Within G0W0@HSE06, Ag$_{2}$CF$_{6}$O$_{2}$Ru (space group P-1) (start: HSE06) is found to have a HSE06+G0W0 band gap of 4.31 eV, a smallest same-spin direct gap from G0W0 on top of HSE06 of 4.31 eV, an exchange splitting of the conduction band minimum from G0W0 on top of HSE06 of 1.46 eV and an exchange splitting of the valence band maximum from G0W0 on top of HSE06 of 0.70 eV. CoMnO$_{4}$Zn$_{2}$ (space group Pm) (start: HSE06) was studied in G0W0@HSE06, where its HSE06+G0W0 band gap equals 1.84 eV, its smallest same-spin direct gap from G0W0 on top of HSE06 equals 2.04 eV, its exchange splitting of the conduction band minimum from G0W0 on top of HSE06 equals 0.14 eV and its exchange splitting of the valence band maximum from G0W0 on top of HSE06 equals 1.24 eV. Cu$_{2}$F$_{4}$N$_{2}$Ni (space group P2/m) (start: HSE06) was studied in G0W0@HSE06, where its HSE06+G0W0 band gap equals 4.45 eV, its smallest same-spin direct gap from G0W0 on top of HSE06 equals 4.45 eV, its exchange splitting of the conduction band minimum from G0W0 on top of HSE06 equals 0.05 eV and its exchange splitting of the valence band maximum from G0W0 on top of HSE06 equals 0.00 eV. Within G0W0@HSE06, HgNiO$_{2}$ (space group R-3m) (start: HSE06) is found to have a HSE06+G0W0 band gap of 2.21 eV, a smallest same-spin direct gap from G0W0 on top of HSE06 of 2.48 eV, an exchange splitting of the conduction band minimum from G0W0 on top of HSE06 of 0.00 eV and an exchange splitting of the valence band maximum from G0W0 on top of HSE06 of 0.00 eV. MgInMoO4 (space group Imma) (start: HSE06) was studied in G0W0@HSE06, where its HSE06+G0W0 band gap equals 2.20 eV, its smallest same-spin direct gap from G0W0 on top of HSE06 equals 2.40 eV, its exchange splitting of the conduction band minimum from G0W0 on top of HSE06 equals 0.00 eV and its exchange splitting of the valence band maximum from G0W0 on top of HSE06 equals 0.00 eV. Cr$_{4}$NbNi$_{3}$O$_{12}$ (space group P1) (start: HSE06) was studied in G0W0@HSE06, where its HSE06+G0W0 band gap equals 2.18 eV, its smallest same-spin direct gap from G0W0 on top of HSE06 equals 2.26 eV, its exchange splitting of the conduction band minimum from G0W0 on top of HSE06 equals 1.31 eV and its exchange splitting of the valence band maximum from G0W0 on top of HSE06 equals 0.67 eV. Cu$_{2}$MgO$_{4}$ (space group Fd-3m) (start: HSE06) was studied in G0W0@HSE06, where its HSE06+G0W0 band gap equals 2.59 eV, its smallest same-spin direct gap from G0W0 on top of HSE06 equals 3.13 eV, its exchange splitting of the conduction band minimum from G0W0 on top of HSE06 equals 3.35 eV and its exchange splitting of the valence band maximum from G0W0 on top of HSE06 equals 0.21 eV. Fe$_{2}$Mg$_{6}$Ni$_{3}$O$_{12}$ (space group C2) (start: HSE06) was studied in G0W0@HSE06, where its HSE06+G0W0 band gap equals 4.21 eV, its smallest same-spin direct gap from G0W0 on top of HSE06 equals 4.25 eV, its exchange splitting of the conduction band minimum from G0W0 on top of HSE06 equals 1.97 eV and its exchange splitting of the valence band maximum from G0W0 on top of HSE06 equals 0.13 eV.